Calculated properties

bare θ-TaN(0001), ending in Ta, surface Ta atom (bonded to 3 N, and to O and C of the adsorbate; level with the adsorbate-free surface's top heavy atom; Ta-N 2.22 to 2.27 Å, Ta-adsorbate O 2.09 Å, Ta-adsorbate C 2.36 Å) beside reacted acetic acid (split into C2H3O (on Ta), O (on Ta) and H (on Ta)), surface coverage 1.12 nm⁻² by RPBE ΔSCF on r2SCAN+rVV10 geometries (remark: its lab check passed, but had no case like this; the surface is metastable, as it has a lower form; its calibration, in a metal, may not carry over; other products may be lower) → core-level Ta 4f7/2 binding energy (from the Fermi level, calibrated to one measured line) 23.22 eV
amorphous In-Ga mixed oxide with a molar In-to-Ga ratio of 1:1, Ga atom (bonded to 4 O at 1.86 to 1.89 Å) (the higher in coupling of 2 such), melt-quench model no. 5, without defects by r2SCAN meta-GGA (remark: such values missed their lab check; a learned potential made the glass) → quadrupole coupling C_Q of ⁷¹Ga -11.0 MHz, field-gradient asymmetry η 0.88
reactant-side complex (gas-phase ligand exchange, BH(CH3)2 + AlH3 → BH2CH3 + AlH2(CH3)), singlet spin state by ωB97X-D3(BJ) → entropy at 298 K and 1 bar relative to the separated reactants -166.9 J/(mol K), B-Al distance (additional bond between the two reactants) 2.19 Å, B-Al Mayer bond order (additional bond between the two reactants) 0.37, H-Al distance (additional bond between the two reactants) 1.72 Å, H-Al Mayer bond order (additional bond between the two reactants) 0.47, total Hirshfeld charge on the first reactant's atoms -0.14 e
bare TiN(111), ending in Ti, etch step CHF3(g) → CHF2 (on 3 Ti) + F (on 3 Ti) (CHF3 breaking its C-F bond), 0.93 nm² cell by r2SCAN+rVV10 (remark: not checked against measurements; its electronic state is in doubt; r2SCAN+rVV10's magnetism here may be an artefact) → reaction energy (from the separated reactants to the product) -3.70 eV
baddeleyite (ZrO2), complex formed by a titanium-on-zirconium substitution and a strontium-on-zirconium substitution, lowest-energy configuration for each charge state by r2SCAN meta-GGA (remark: the pair may not be bound; the supercell may bias an open shell's anisotropy; not checked against measurements) → lowest principal value of the elastic dipole (positive if it expands the crystal) (charge -3, Fermi level at the valence band top) 9.9 eV, middle principal value of the elastic dipole (positive if it expands the crystal) (charge -3, Fermi level at the valence band top) 11.7 eV, highest principal value of the elastic dipole (positive if it expands the crystal) (charge -3, Fermi level at the valence band top) 28.9 eV
amorphous InGaZnO_x (In/Ga/Zn molar ratio 1/3/2), O atom (bonded to 1 Ga and 2 Zn; 3.16 Å from the defect) at an O vacancy (charge 0; the missing O was bonded to 1 In, 1 Ga and 2 Zn; nearest metals In at 1.5 Å, Zn at 1.8 Å, Ga at 2.0 Å, Zn at 2.5 Å and Ga at 3.6 Å) by r2SCAN meta-GGA (remark: not checked against measurements; a learned potential made the glass; with the core hole its sign may differ) → initial-state O 1s binding-energy shift (relative to its element's mean in the defect-free film) -0.67 eV, initial-state O 1s binding-energy shift (relative to the same atom without the defect) 0.04 eV
a-La2Si2O7, one Kr atom, at one cell's bottleneck, in a ring of 5 La, 1 Si and 6 O atoms, centred 1.79 Å from the nearest atom of the undisturbed glass, closest contact Kr to O 2.61 Å, at the transition state by r2SCAN+rVV10 (remark: a learned potential made the glass; bonds of the glass change; the energy may include a settling of the glass; a lower path may be missing) → Bader charge of Kr 0.01 e, largest displacement of an atom of the glass 1.60 Å, strain energy of the glass 2.38 eV
Nb diffusion along the bcc-Mo Σ13 (431)[-111] symmetrical tilt grain boundary by r2SCAN meta-GGA (remark: this method missed its lab check) → activation energy including any defect formation (along [-111]) 3.29 eV, activation energy including any defect formation (along [2-57]) 3.56 eV, activation energy in the easiest direction minus the bulk's -1.15 eV, activation energy in the easiest direction minus the bulk's, plus the segregation energy -1.45 eV
α-cristobalite SiO2(101) with 4.9 single silanols per nm², band of the Si-O stretch of OH bonded to Si (mixed with the motion of the slab's own bonds; 2 modes per cell) at the reacting site before the step O-HfCl3* + tBuOH → O-HfCl2(OtBu)* + HCl (earlier: HfCl4 binds at O-H and loses Cl as HCl), 1.6 nm² cell by DFT (PBEsol) (remark: not checked against measurements) → infrared intensity (per cell, field normal to the surface) 3.9 km/mol
(NH2 + H)/Si(100)-(2×1) (one pair per dimer, all NH2 on one side of the row), surface Si atom (bonded to N and 2 Si, and to O of the adsorbate; 1.6 Å below the adsorbate-free surface's top heavy atom) beside reacted CO2 (inserted into a surface Si-Si bond), surface coverage 0.85 nm⁻² by r2SCAN+rVV10 (remark: other products may be lower) → bond length Si-N 1.71 Å, bond length Si-Si 2.35 Å, bond length Si-O (to the adsorbate) 1.69 Å
amorphous InGaZnO_x (In/Ga/Zn molar ratio 2/1/2), O atom (bonded to 1 In and 2 Ga; 2.70 Å from the defect) at an O vacancy (charge 0; the missing O was bonded to 2 Ga and 1 Zn; nearest metals Ga at 1.3 Å, Zn at 1.9 Å, Ga at 2.7 Å, Zn at 2.8 Å and In at 3.4 Å) by HSE06 on r2SCAN geometries (remark: such values missed their lab check; a learned potential made the glass; includes a lasting rearrangement of the glass) → quadrupole coupling C_Q of ¹⁷O 5.93 MHz
Al6Re (Cmcm), chlorine displaced off-center from the rhenium lattice site by r2SCAN meta-GGA (remark: may depend on the cell's size) → relaxation volume (224-site supercell) 12.4 Å³, distance from the defect atom to the nearest Al atom 2.35 Å, displacement of the Cl defect atom from the center of its site 1.27 Å
pristine am-Al2O3 surface, C atom (bonded to 3 H and In; one of 2 alike) of intact adsorbed InMe3, surface coverage 0.90 nm⁻² by r2SCAN ΔSCF on r2SCAN+rVV10 geometries (remark: not checked against measurements; one small patch, and a learned potential made the glass; partly dissociated, with a bond stretched by over 18%; at best metastable, as a reacted form is lower) → core-level C 1s binding-energy shift (relative to C bonded to 3 H and In in gaseous InMe3) 0.22 eV, initial-state part of the C 1s shift (relative to C bonded to 3 H and In in gaseous InMe3) 1.02 eV, final-state (screening) part of the C 1s shift (relative to C bonded to 3 H and In in gaseous InMe3) -0.80 eV
near-interfacial O_i defect in an a-Al2O3/a-InGaZnO4 stack, 0.5 Å deep in a-InGaZnO4 from interface 2, 1 O + 1 Zn bonded in charge state +2, 1 Al + 2 In + 1 Zn bonded in charge state -2 by HSE06 hybrid DFT (remark: one site in one model; not converged with the cell's size; its depth differs with its charge; this method missed its lab check) → effective correlation energy U (charge 0) 0.33 eV
interstitial H near the interface of pseudomorphic Al0.25Ga0.75As on GaAs(001), 7.0 Å into the GaAs from interface 2, bonded to 1 As + 1 Ga at charge +1, bonded to 1 Ga at charge -1 by HISS (remark: one site in one model; a metastable level in HSE06; its depth differs with its charge; the same calculation in HSE06 missed its lab check) → transition level above valence band of GaAs (0/-1) 0.62 eV
amorphous In-Ga-Zn oxide (In:Ga:Zn = 1:1:2), O atom (bonded to 2 Ga and 1 Zn; 2.53 Å from the defect) at an O vacancy holding one H (charge -1; as H on metal; the missing O was bonded to 1 In, 1 Ga and 2 Zn; nearest metals In at 1.6 Å, Ga at 1.6 Å, Zn at 2.5 Å, Ga at 2.9 Å and Zn at 2.9 Å) by LAK on r2SCAN geometries (remark: such values missed their lab check; a learned potential made the glass; metals trap two of the electrons, and in HSE06 such forms are almost never as stable as charge +1) → quadrupole coupling C_Q of ¹⁷O 2.90 MHz
hexagonal La2O3 (P-3m1), complex formed by a strontium-on-lanthanum substitution and a hafnium-on-lanthanum substitution, charge +1, spin 1/2, about C1 symmetry, nucleus: La with 8 O at 2.34 to 2.86 Å, 2.81 Å from the atom with the most spin by HSE06 hybrid DFT (remark: a lower, rearranged state exists; the isotropic part lacks core polarization) → principal ¹³⁹La hyperfine value (smallest in size) -13.3 MHz, principal ¹³⁹La hyperfine value (middle in size) -14.0 MHz, principal ¹³⁹La hyperfine value (largest in size) -17.1 MHz
aqueous-phase deprotonation reaction [Ni(NH2OH)(H2O)5]²⁺ → [Ni(NH2OH)(OH)(H2O)4]⁺ + H⁺, ligand, in any protonation state: hydroxylamine by PBE0-D3(BJ)/SMD//B3LYP-D4 with 12 explicit outer waters (remark: the same calculation in ωB97M-V/SMD missed its lab check; the method's mean absolute error on like measurements is 2.2 log units) → pKa at 25 °C 4.2
V_O with 2 Al replacing 2 adjacent Hf near the a-HfO2/a-SiO2 interface, at a depth of 1.2 Å in amorphous HfO2 from interface 1 by HSE06 hybrid DFT (remark: one site in one model; one charge is only metastable; the glass itself may hold the carrier; a nearby site is lower; a lower state of another sort isn't counted; includes a wider rearrangement of the stack; this method missed its lab check) → transition level above valence band of amorphous HfO2 (0/-1) 6.18 eV
elementary step SiHCl3* → SiHCl2* + Cl* on tetragonal MoSi2(112) (Si termination) with PF3 pre-adsorbed at 4.0 per nm², surface cell area 1.24 nm² by harmonic transition-state theory on RPBE//rev-vdW-DF2 (remark: the layer has a lower arrangement that the search missed; the search may have missed a lower arrangement of the layer; any barrier to entering the layer is left out; only an estimate, as no saddle converged) → log10 of the reaction probability per collision from the gas (300 °C, if the layer doesn't block it) -20.2
amorphous HfO2 with 6.7 OH per nm², C atom (in a molecule with no bond to the surface; bonded to 2 H and 2 C; one of 2 alike) of intact adsorbed Ru(EtCp)2, coverage 0.84 per nm² by HSE06 ΔSCF on r2SCAN+rVV10 geometries (remark: its lab check passed, but had no case like this; one small patch, and a learned potential made the glass) → core-level C 1s binding energy (from the vacuum level of the adsorbate-free surface, calibrated to one measured line) 289.72 eV
Ga vacancy near the interface of amorphous Al2O3 on β-Ga2O3(-201), depth 2.3 Å in β-Ga2O3 (from interface 1) by TASK (remark: one site in one model; the same calculation in HSE06 missed its lab check) → transition level above valence band of β-Ga2O3 (-1/-2) 1.13 eV, transition level above valence band of β-Ga2O3 (-2/-3) 1.42 eV
bare anatase TiO2(101), surface Ti atom (bonded to 5 O, and to O of the adsorbate; 0.8 Å below the adsorbate-free surface's top heavy atom) beside adsorbed atomic O, coverage 0.86 per nm² by HSE06 ΔSCF on r2SCAN+rVV10 geometries (remark: its calibration, in a metal, may not carry over; less sure for a transition metal in a compound) → core-level Ti 2p3/2 binding energy (from the vacuum level of the adsorbate-free surface, calibrated to one measured line) 463.46 eV
Mo_i in CDO (SiCOH), CH3/Si = 2/3, charge state +1, averaged over cells by HSE06 on r2SCAN geometries (remark: not checked against measurements; the glass is a bond-switching model; an electronic state is unsure; a lower path may be missing) → barrier to migrate 10 Å from its lowest site 1.54 eV
a shorted capacitor of wurtzite Al0.67Sc0.33N (0001) between Mo(110) electrodes, 8 cation planes thick, ordered alloy with zigzag chains of the rarer cation, bcc Mo strained to fit the film, single domain, with In in place of all the outermost cations at its top interface, polarized toward the top interface by RPBE on r2SCAN+rVV10 geometries (remark: not checked against measurements; an interface reacted) → shift of the top interface's electron barrier from the stoichiometric interface's -0.32 eV
tetragonal P42/nmc ZrO2 with Sc substituting 6.25% of the cation sites and H substituting 3.12% of the anion sites, zero external stress, random alloy modelled by one Zr30Sc2O62H2 SQS by DFT-LDA (remark: the same calculation in r2SCAN+rVV10 missed its lab check) → energy relative to the polar Pca21 phase 5.9 meV per formula unit
initially bare rutile SnO2(110), after replacing 4.7 O per nm² by S, reaction O(surface) + H2S(g) → S(surface) + H2O(g), 1.29 nm² surface cell by rev-vdW-DF2//r2SCAN+rVV10 (remark: not checked against measurements; sensitive to the slab's thickness) → mean reaction energy (from zero up to this coverage) -0.56 eV, mean reaction energy (from 3.1 per nm² up to this coverage) -0.52 eV
reaction Co(Me-amd)2* → Co(Me-amd)* + Me-amd* on Co/Si-terminated CoSi(100) precovered with 6.4 Cl per nm², 1.56 nm² cell, Me-amd: N,N'-dimethylacetamidinate by harmonic transition-state theory on r2SCAN+rVV10//rev-vdW-DF2 (remark: the same calculation in rev-vdW-DF2 missed its lab check on clean surfaces' barriers; the barrier may be far too high, as the path may not begin at the reactant's lowest pose; no saddle, and the path may rise further; the slab's lower magnetic state isn't used; may be too fast, as any rise to the separated fragments isn't counted; may be bound too weakly, as this method favours another spin; DFT didn't follow the whole path) → log10 of the reaction probability per collision from the gas (300 °C, if the layer doesn't block it) 0.0
amorphous InGaZnO_x (In/Ga/Zn molar ratio 1/4/1), Ga atom (bonded to 4 O; 3.65 Å from the defect) at an O vacancy (charge 0; the missing O was bonded to 1 In, 1 Ga and 2 Zn; nearest metals Zn at 1.7 Å, In at 1.7 Å, Zn at 1.8 Å, Ga at 2.4 Å and Ga at 3.6 Å) by LAK on r2SCAN geometries (remark: such values missed their lab check; a learned potential made the glass) → quadrupole coupling C_Q of ⁷¹Ga 24.0 MHz
elementary step SiH2Cl2* → SiH2Cl* + Cl* on the Cl-precovered (9.2 per nm²) Si-terminated TaSi2(10-12) surface, surface cell area 1.53 nm² by optB88-vdW//rev-vdW-DF2 (remark: the same calculation in rev-vdW-DF2 missed its lab check on clean surfaces' barriers; the surface itself rearranges; the layer rearranges into a higher form than its reference, and a lower one may exist; an adsorbed state may be short-lived; the layer has a lower arrangement that the search missed; counts from the reactant's rearranged layer; the top may be too high, as its layer is in a higher form than the reactant's; may include a further rebuilding of the surface; the layer is metastable; only an estimate, as no saddle converged) → reverse activation barrier from the separately adsorbed products 1.81 eV
polar orthorhombic Hf0.75Zr0.25O2 (space group 29) with cation-site Mg at 3.12% and compensating O vacancies on 1.56% of the O sublattice, fully relaxed, one Hf23Zr8MgO63 SQS, lowest unconstrained polarization switching pathway found for 32 f.u. by DFT (PBEsol) (remark: not checked against measurements) → switching barrier 52.2 meV per formula unit
amorphous Ga-Zn mixed oxide with a molar Ga-to-Zn ratio of 1:1, Zn atom (bonded to 4 O; 3.60 Å from the defect) at an O vacancy holding one H (charge +1; as H on metal; the missing O was bonded to 2 Ga and 1 Zn; nearest metals Zn at 1.9 Å, Ga at 2.0 Å, Ga at 3.1 Å, Zn at 3.3 Å and Zn at 3.5 Å) by r2SCAN meta-GGA (remark: not checked against measurements; a learned potential made the glass; without the cell's charged background, about 0.2 eV higher per unit of positive charge; with the core hole its sign may differ) → initial-state Zn 1s binding-energy shift (relative to its element's mean in the defect-free film) 0.27 eV, initial-state Zn 1s binding-energy shift (relative to the same atom without the defect) 0.08 eV